When a complex of a niobium-for-hafnium substitution and a silicon-for-hafnium substitution in monoclinic HfO2 [P21/c] (charge -2, spin 1/2, about C1 symmetry, nucleus: Hf with 7 O at 2.04 to 2.23 Å, 5.21 Å from the atom with the most spin) is calculated with DD-PBE0 on HSE06 geometries (remark: hardly checked against measurements for such a metal; may be spin-contaminated; the isotropic part lacks core polarization), the isotropic hyperfine coupling constant of ¹⁷⁷Hf is -14.9 MHz and the ¹⁷⁷Hf dipolar HFC A_dip (A∥ = A_iso + 2A_dip) is -0.94 MHz.
When a complex of a boron-for-silicon substitution and antisite silicon on the hafnium sublattice in HfSiO4 [I41/amd] (charge 0, spin 1/2, about C1 symmetry, nucleus: Hf with 8 O at 2.00 to 2.49 Å, 2.49 Å from the atom with the most spin) is calculated with HSE (remark: a lower, rearranged state exists; the isotropic part lacks core polarization), the isotropic hyperfine coupling constant of ¹⁷⁷Hf is -12.5 MHz and the ¹⁷⁷Hf dipolar HFC A_dip (A∥ = A_iso + 2A_dip) is -0.57 MHz.
When a complex of a nitrogen-for-oxygen substitution and a tungsten-for-hafnium substitution in ZrHfO4 [Pc] (polar orthorhombic phase, Hf and Zr in alternate (001) planes, charge 0, spin 1/2, on the O site with 2 Hf and 1 Zr at a mean 2.11 Å, about C1 symmetry, nucleus: Hf with 7 O at 2.02 to 2.31 Å, 3.77 Å from the atom with the most spin) is calculated with DD-PBE0 on HSE06 geometries (remark: hardly checked against measurements for such a metal; the isotropic part lacks core polarization), the isotropic hyperfine coupling constant of ¹⁷⁷Hf is 3.29 MHz and the ¹⁷⁷Hf dipolar HFC A_dip (A∥ = A_iso + 2A_dip) is 0.71 MHz.